LDA predicts that monoclinic C₆I₆ (P2₁/c, no. 14) (-2.25% biaxial strain parallel to (001)) has an electron band mass of 0.67 m_0.
PBEsol predicts that rhombohedral LaO₆Pb₂Ta (R-3, no. 148) has a G_VRH of 41.08 GPa, a modulus of elasticity (Hill average) of 109.1 GPa, a C11 of 174.9 GPa, a C12 of 102.2 GPa and a C13 of 68.08 GPa.
r²SCAN predicts that Zr4SnC2Se (P-6m2) (-0.75% biaxial strain in the (0001) plane) has a strain along the (0001) plane normal of 0.503 %.
GFN1-xTB (tight binding) predicts that Ga6AlP6As (R3m) (at 4 GPa) has a volume per atom of 21.3 Å^3/atom.
r²SCAN gives monoclinic ordered In₀.₇₅Al₀.₂₅Sb (Cm, no. 8) a mean Sb-site bond distance (CN = 4) of 2.799 angstrom.
r2SCAN+SOC gives monoclinic AgAuGa₄Pt₂ (Pm, no. 6) (+2% biaxial strain parallel to (010)) a volume per atom of 16.8 Å^3/atom.
r2SCAN+D3(BJ) predicts that delta-O₅PV (+2% [001] uniaxial strain) has an electron band mass of 3.00 m_0.
PBEsol predicts that K2NiF4-type F₄Rb₂Zn has a calculated lowest direct bandgap of 5.543 eV.